DFT results

1. 3C-SiC [F-43m], Ni on Si's site, charge -1, 3 unpaired electrons: r2SCAN diagonal element of the isotropic on-site force-constant matrix of Ni 14.7 eV/Å²
2. BN [F-43m, No. 216], Ni_i center, q = +2, 2 unpaired spins: PBEsol (remark: rough, as a distortion around the defect is nearly unstable) diagonal element of the isotropic on-site force-constant matrix of Ni 40.8 eV/Å²